Computed values

Pb2CdSSe2 (I4mm), -0.8% biaxial strain in the (001) plane; rMS-RPBEl; density of states N(E) averaged over approximately E_F ± 0.2 eV 0.043 states/eV per atom
Au5In (P2/m); BEEF-vdW; density of states N(E) averaged over approximately E_F ± 0.2 eV 0.297 states/eV per atom